At the r²SCAN level, the recoil ejection of Cl from the surface of H-passivated Si(111) (one H per top-layer Si) after substitution of Cl for H at 2.6 nm⁻² (primary knock-on atom Cl in the topmost position, 1 Cl–Si bond to the slab, directed along the normal toward vacuum, 1.15 nm² cell, 0 K) (remark: Bader's method divides the host's own bonds unreliably) shows a mean Bader charge on the bonded Si neighbors before the kick of 0.45 e.